Simulation summary

Formula & Space group & Functional & Result \\
\hline
6H-perovskite Ba$_{3}$TmRu$_{2}$O$_{9}$ & - & r2SCAN & shortest Ru–O distance 1.93 Å; shortest Tm–O distance 2.18 Å; shortest Ba–O distance 2.86 Å \\
Ta2Ir2InSb & I-42d & r2SCAN & bulk modulus 195 GPa \\
Co$_{6}$RhPt & P$\bar{6}$m2 & r2SCAN & real relative permittivity (n² − k²) at 633 nm -12; imaginary part of the relative permittivity at 633 nm 42 \\
IrCuSn$_{4}$ & I4/mcm & r2SCAN & Bader partial charge averaged over Ir sites -1.27 e; Bader partial charge averaged over Cu sites 0.04 e; Bader partial charge averaged over Sn sites 0.31 e \\
ScAlSe3 & Ama2, no. 40 & r2SCAN+rVV10 & avg. Bader vol. (Sc) 10.8 Å³; avg. Bader vol. (Al) 6.3 Å³; avg. Bader vol. (Se) 36.8 Å³ \\
Fe$_{2}$VS$_{4}$ & P$\bar{1}$ & r2SCAN & resistivity–mean free path product along the worst axis 62.3 ×10⁻¹⁶ Ω m² \\
FeTeSe & P2/m & r2SCAN & shear modulus μ 28.3 GPa; E-modulus 71.0 GPa; Poisson's ratio (μ) 0.25; mass density 6.31 g/cm3; B 44.1 GPa; A^U 0.98 \\
Y$_{4}$RuCu$_{2}$Zn & R$\bar{3}$m & r2SCAN & bulk modulus 81 GPa \\
Ba3Cu4Zn2 & C2/m & r2SCAN & optical absorption per unit volume of a small spherical particle in water between 400 and 700 nm 29 μm²/μm³; optical absorption per unit volume of a small spherical particle in water between 700 and 1350 nm 5.6 μm²/μm³ \\
CaFeSiO5 & C2/c & r2SCAN+U & number of electrons in occupied 3d states per Fe atom 5.6; centroid of the occupied Fe 3d PDOS (E$_{VBM}$ = 0) -5.65 eV; number of electrons in occupied 3p states per Si atom 0.9; centroid of the occupied Si 3p PDOS (E$_{VBM}$ = 0) -4.01 eV; number of electrons in occupied 2p states per O atom 5.1; centroid of the occupied O 2p PDOS (E$_{VBM}$ = 0) -2.56 eV \\
MgFe4Pt5 & P4/mmm & r2SCAN & net spin moment 1.44 μ_B/atom \\
Sr$_{2}$MgAu$_{4}$Si$_{3}$ & P$\bar{4}$m2 & r2SCAN & absorptive part of the interband relative permittivity at 0.5 eV 45; absorptive part of the interband relative permittivity at 0.75 eV 26; absorptive part of the interband relative permittivity at 1 eV 18; absorptive part of the interband relative permittivity at 1.25 eV 16; absorptive part of the interband relative permittivity at 1.5 eV 13; absorptive part of the interband relative permittivity at 2 eV 14 \\
Y2Ag2US6 & C2/m & r2SCAN & 300 K effective density of valence-band states N$_{V}$ 2.5e+20 cm^-3; energy separation to the next valence band of the same spin 0.05 eV; energy offset to the valence-band maximum of the other spin channel 1.14 eV \\
Mg$_{6}$Pt$_{2}$Ag & P$\bar{3}$m1 & r2SCAN & cell volume per atom 17.6 Å^3/atom \\
ThRh$_{2}$Cd & P4/mmm & r2SCAN & avg. Bader vol. (Th) 19.5 Å³; avg. Bader vol. (Rh) 19.6 Å³; avg. Bader vol. (Cd) 17.2 Å³ \\
Ba3OTe2 & Pnma & r2SCAN+rVV10 & effective mass of electrons 0.48 mₑ \\
C$_{14}$H$_{10}$CoN$_{6}$O$_{4}$ & Cc & r2SCAN+rVV10 & number of electrons in occupied 3d states per Co atom 7.2; centroid of the occupied Co 3d PDOS (E$_{VBM}$ = 0) -1.77 eV; number of electrons in occupied 2p states per C atom 2.5; centroid of the occupied C 2p PDOS (E$_{VBM}$ = 0) -5.56 eV; number of electrons in occupied 2p states per O atom 4.7; centroid of the occupied O 2p PDOS (E$_{VBM}$ = 0) -4.80 eV \\
Ba$_{3}$Al$_{5}$ & P6$_{3}$/mmc & r2SCAN & heat of formation -0.29 eV atom⁻¹ \\
C4H8ClN3O & P21/c & r2SCAN+rVV10 & energy above the convex hull 140 meV/atom; E$_{coh}$ 4.38 eV atom⁻¹; mass density 1.56 g/cm3 \\
V$_{3}$Mo$_{2}$Ru & P4/mmm & r2SCAN & Bader partial charge averaged over V sites 0.81 e; Bader partial charge averaged over Mo sites -0.61 e; Bader partial charge averaged over Ru sites -1.20 e \\
hexagonal close-packed Lu & - & r2SCAN & absorptive part of the interband relative permittivity at 3 eV 13; absorptive part of the interband relative permittivity at 5 eV 3.0 \\
Mo$_{2}$(PO$_{4}$)(P$_{2}$O$_{7}$) & C2 & r2SCAN+U & heat of formation -2.32 eV atom⁻¹ \\
C$_{16}$H$_{12}$N$_{2}$OS & P$\bar{1}$ & r2SCAN+rVV10 & cell volume per atom 10.0 Å^3/atom \\
inverse weberite MnGaF$_{5}$·2H$_{2}$O & - & r2SCAN+U & m$_{e}$* (DOS) 0.54 mₑ; effective density of states at the conduction band edge at room temperature 9.9e+18 cm^-3; gap to the next-higher conduction band in the same spin channel 1.82 eV; valence band DOS mass 32 mₑ; 300 K effective density of valence-band states N$_{V}$ 4.6e+21 cm^-3; energy separation to the next valence band of the same spin 0.18 eV \\